Computed values

[r2SCAN-L] P2 Pd1 Pt3 Te6 (C2/m): density of states N(E) averaged over approximately EF ± 0.4 eV = 0.372 states/eV per atom